First-principles data

| formula | space group | case | functional | electron effective mass [m_e] |
|---|---|---|---|---|
| Ge5SiN8 | Pm | -0.5% uniaxial strain along [010] | DFT (LDA) | 0.32 |